Calculated properties

| Compound | Space group | Method | Other spins edge below the valence band top [eV] | Other spins edge above the conduction band bottom [eV] |
|---|---|---|---|---|
| Cl$_6$CoCuRb$_2$ | C2/m | r2SCAN+U | 0.38 | 1.67 |
| CoF$_8$La$_2$ | C2/m | r2SCAN+U | 0.81 | 0.76 |
| CrMg$_6$O$_8$ | Fm$\bar{3}$m | r2SCAN+U | 0.77 | 1.49 |
| O$_9$P$_3$V | P2$_1$2$_1$2$_1$ | r2SCAN+U | 1.97 | 1.28 |
| O$_7$V$_2$Y$_2$ | P$\bar{1}$ | r2SCAN+U | 2.85 | 0.48 |
| Ag$_3$F$_8$Zn$_2$ | C2/m | r²SCAN | 0.04 | 1.75 |
| Co$_2$MnO$_{24}$P$_6$V$_3$ | P1 | r2SCAN+U | 1.66 | 0.95 |
| CsPbRuBr6 | C2 | r2SCAN+rVV10 | 0.25 | 1.01 |
| RbNp(PO4)2 | C2/m | r2SCAN+U | 0.05 | 0.77 |
| B$_4$H$_{16}$NaYb | C2/c | r²SCAN | 0.31 | 5.20 |
| MnMoO$_6$W | Pc | r2SCAN+U | 0.19 | 0.52 |
| K2CdNp3O12 | P-1 | r2SCAN+U | 0.03 | 0.01 |
| CoF$_6$Li$_2$Ni | R3 | r2SCAN+U | 0.75 | 0.26 |
| F$_7$PuZr | P2$_1$ | r2SCAN+U | 4.11 | 1.10 |
| EuCm$_3$(PO$_4$)$_4$ | Cm | r²SCAN | 0.09 | 3.93 |
| CdF$_6$U | Fm$\bar{3}$m | r2SCAN+U | 3.33 | 0.82 |